DFT results

formula  case  functional  remark  result
trivalent silicon defect bonded to three Si atoms near the interface of HfO<sub>2</sub>/SiO<sub>2</sub> on Si(001)  0.6 Å into the Si from interface 4, the lower (001) face of Si against SiO2, total charge 0, reaction: Si• + H2 → Si-H + H  r2SCAN+rVV10  one path at one site in one model; the released atom ends up bonded, not free; an end point may not be fully relaxed; more than one step, with one saddle converged; the path dips below its end; the same calculation in HSE06 missed its lab check  E<sub>a</sub>,rev 0.66 eV
O vacancy near the amorphous HfO<sub>2</sub>/amorphous In<sub>3</sub>GaZn<sub>2</sub>O<sub>8</sub> interface  0.5 Å into the amorphous In3GaZn2O8 from interface 1, total charge +2, reaction: H in the O vacancy + H on a nearby anion → the vacancy + H2  HSE  one path at one site in one model; not checked against measurements  E<sub>a</sub>,rev 0.13 eV
Si(100)(2×1) with two F atoms per dimer (one on each Si)  etch step (*Si)SnF3 + HF(g) → *SiH + SnF4(g) (HF breaking the last Sn-Si back bond; once the site has reacted with 2 F2; Sn in place of the reacting Si atom), supercell cross-section 1.18 nm²  HSE06-D3(BJ)//r2SCAN+rVV10  r2SCAN+rVV10 missed its lab check on barriers; may include the relief of strain in an etched pit  E(TS) − E(adsorbed products) 1.22 eV
a Si dangling bond (backed by two Ge and one O) near the interface of HfO2/SiO2 on Si0.75Ge0.25(001) strained to Si  0.4 Å into the Si0.75Ge0.25 from interface 4, the lower (001) face of Si0.75Ge0.25 against SiO2, total charge 0, reaction: Si-H + NH3 → Si-NH2 + H2  HISS  one path at one site in one model; the products have a lower arrangement; not checked against measurements  E<sub>a</sub>,rev 1.48 eV
oxygen vacancy (V_O) close to the interface of arsenic-terminated In<sub>0.5</sub>Ga<sub>0.5</sub>As(001) with Al<sub>2</sub>O<sub>3</sub>  1.0 Å into the amorphous Al2O3 from interface 1, the upper As-terminated (001) face of In0.5Ga0.5As against Al2O3, total charge 0, reaction: the O vacancy + H2 → 2 H on its cations  HSE  one path at one site in one model; the products have a lower arrangement; not checked against measurements  E<sub>a</sub>,rev 1.32 eV; reaction energy -0.69 eV
silicon dangling bond with three carbon back bonds near the interface between SiO<sub>2</sub> and the polar surfaces of 4H-SiC  0.8 Å into the 4H-SiC from interface 1, the Si face, (0001), of 4H-SiC against SiO2, total charge -1, reaction: Si-H + H in a bond of the channel → bare Si + H2  HSE  one path at one site in one model; the bonds that change differ from those named; an end point may not be fully relaxed; more than one step, with one saddle converged; the path dips below its end; this method missed its lab check  E<sub>a</sub>,rev 1.07 eV
a regular O atom near the interface of amorphous Al2O3 on amorphous InGaZn4O7  3.7 Å into the amorphous InGaZn4O7 from interface 1, total charge +1, reaction: O-H → H on another O, sought towards the channel's middle  HSE  one path at one site in one model; not checked against measurements  E<sub>a</sub>,rev 0.16 eV
amorphous SiO2 with 4.1 OH per nm²  reaction O-H* + O-AlCl2* → (O)2AlCl* + HCl (later ligand exchange; following O-H* + AlCl3 → O-AlCl2* + HCl; the grafted Al is bonded to one O and one OH of the surface), 1.45 nm² cell  ωB97M-V//r2SCAN+rVV10  r2SCAN+rVV10 missed its lab check on barriers; one patch of a glass that a learned potential made; other bonds change too  reverse activation barrier measured from the adsorbed final state 0.30 eV; energetic span of the reaction path, desorption included (largest rise from any state to a later one) 1.80 eV
β-Si3N4(0001) with 6.0 F and 6.0 NH per nm²  etch step (*N)2SiF2 + HF(g) → (*N)SiF3 + *NH (HF breaking the Si-N back bond; once the site has reacted with 1 HF; the site also has a dative bond to *NH2), 1.50 nm² cell  HSE06-D3(BJ)//r2SCAN+rVV10 with a CCSD(T) cluster correction  r2SCAN+rVV10 missed its lab check on barriers; other bonds change too  E<sub>a</sub>,rev 2.43 eV
otherwise H-covered Si(110)  reaction GeH4(g) → GeH3* + H* (dissociative adsorption; GeH3 goes to the Si atom and H to the Ge atom) at two bonded surface atoms (bare Si and bare Ge), 1.25 nm² cell  rev-vdW-DF2//r2SCAN+rVV10  r2SCAN+rVV10 missed its lab check on barriers; a lower path may exist; one fragment hasn't reached its own site; other bonds change too  E<sub>a</sub>,rev 0.90 eV
Si DB backed by three Si atoms near the Si(001)/SiO<sub>2</sub> interface, interface model 3  0.8 Å into the Si from interface 2, total charge +1, reaction: Si-H + H in a bond of the channel → bare Si + H2  HISS  one path at one site in one model; the H2 is bound to the site; the same calculation in HSE06 missed its lab check  E<sub>a</sub>,rev 0.43 eV
a regular Al-O bond near the interface of amorphous Al2O3 on bixbyite In2O3(001)  0.4 Å into the amorphous Al2O3 from interface 1, total charge 0, reaction: Al-O + H2O → Al-OH + H-O  HISS  one path at one site in one model; the bonds that change differ from those named; an end point may not be fully relaxed; not checked against measurements  E<sub>a</sub>,rev 0.90 eV
O-vacancy defect near the HfO<sub>2</sub>(100) (orthorhombic)/SiO<sub>2</sub> (amorphous) interface  0.7 Å into the orthorhombic HfO2 from interface 1, total charge 0, reaction: among the atoms of the O vacancy + H2, a step that breaks O-Si and forms Hf-O and Hf-H  r2SCAN+rVV10  one path at one site in one model; a more direct path may be much lower; a doubtful saddle; no saddle lies above both ends; not checked against measurements  E<sub>a</sub>,rev 1.20 eV
Si2=N• dangling bond near the Si<sub>3</sub>N<sub>4</sub>/polar Al<sub>0.25</sub>Ga<sub>0.75</sub>N interfaces  1.8 Å into the amorphous Si3N4 from interface 2, the N face, (000-1), of Al0.25Ga0.75N against Si3N4, total charge 0, reaction: among the atoms of N• + H2, a step that breaks N-H and N-H and forms N-Si, N-H and Si-H  HISS  one path at one site in one model; a more direct path may be much lower; the dangling bond's spin starts on another atom; more than one step, with one saddle converged; the products have a lower arrangement; not checked against measurements  E<sub>a</sub>,rev 0.27 eV
Si(001) surface covered with Si<sub>4</sub>O<sub>5</sub>N<sub>2</sub>  Si dangling bond (backed by three Si, a centre of the Pb family) near the interface, 0.9 Å into the Si from interface 1, total charge 0, reaction: Si• + H2 → Si-H + H  r2SCAN+rVV10  one path at one site in one model; the released atom ends up bonded, not free; the same calculation in HSE06 missed its lab check  E<sub>a</sub>,rev 0.30 eV
β-Ga<sub>2</sub>O<sub>3</sub>(010), hydroxylated, terminal OH 5.8 nm⁻², bridging OH 5.8 nm⁻²  reaction O-H* + InMe2(dmp) → O-InMe(dmp)* + CH4 (first ligand exchange; dmp = 3-dimethylaminopropyl), periodic surface cell, 1.37 nm²  rev-vdW-DF2//r2SCAN+rVV10  r2SCAN+rVV10 missed its lab check on barriers; a higher saddle may lie on the way; a lower path may exist; other bonds change too  reverse activation barrier measured from the adsorbed final state 1.66 eV